When tetragonal V6TcRu (I4/mmm) is calculated with r²SCAN with the RPA's correction, the mean energy of a set of vacancies with the RPA's correction is 3.27 eV. When Cs2Ge2SiO7 (C2) is calculated with r²SCAN+rVV10, the volume is 19.5 Å³/atom. When orthorhombic ReCoB4 (Pmma) is calculated with PBEsol, the bulk modulus is 312 GPa. When rhombohedral CoHf4(AsO4)6 (R-3) is calculated with r²SCAN+U, the volume is 15.1 Å³/atom.